Computed values

We ran derived from the RPA on formation and cohesion (on PBEsol's orbitals) on SnLi₈Si (space group R-3m) and found that its formation energy per lithium atom in the random phase approximation is -0.37 eV.
When GaCuNiLi (space group F-43m) is calculated with derived from the RPA on formation and cohesion (on PBEsol's orbitals), the formation energy per lithium atom in the random phase approximation is -0.97 eV.